Simulation summary

Task: estimate the GGA-PBEsol result for intergranular diffusion of oxygen along the Σ3(111)[11̄0] symmetrical tilt boundary of bcc tantalum (remark: the same calculation in r2SCAN missed its lab check).
Answer: sum of migration energy along [11̄0] and any defect formation energy 1.81 eV, sum of migration energy along [112̄] and any defect formation energy 1.81 eV, activation energy difference relative to bulk diffusion, along the easiest direction 0.78 eV and difference between grain-boundary and bulk activation energies plus segregation energy (lowest-barrier direction) 0.16 eV

Task: estimate the r²SCAN result for interphase-boundary diffusion of H along coincidence-matched Ir(111)/Al-terminated α-Al₂O₃(0001) (matched at 3:1 surface cells, rotated by 30°, Al2O3 strained by -1.1% and -1.1%) (remark: this method missed its lab check; an idealized interface; the cell's two interfaces act on each other across the thin layer).
Answer: sum of migration energy along [1̄01] and any defect formation energy 0.22 eV and sum of migration energy along [12̄1] and any defect formation energy 0.22 eV